Computed values

Formula	Space group	Functional	Volume [Å³ per atom]
LiTaCoGa	F-43m	r2SCAN meta-GGA	12.7
YSc5Se6	C2/m, No. 12	r2SCAN meta-GGA	21.0
C12H9ClN4O3	Cc, No. 9	r²SCAN+rVV10	10.6
Sr(HF2)F	P21/c, No. 14	r2SCAN meta-GGA	13.6